DFT results

Crystal; Space group; Method; Remark; ΔE_mix vs. Fm3̄m LaSb and Fm3̄m LaAs [meV/atom]
La4Sb3As; Pm-3m; rev-vdW-DF2; doubtful: it includes the strain energy of another functional's geometry; 35.52
ordered LaSb₀.₂₅As₀.₇₅; Pm3̄m, #221; rev-vdW-DF2; doubtful: it includes the strain energy of another functional's geometry; 39.61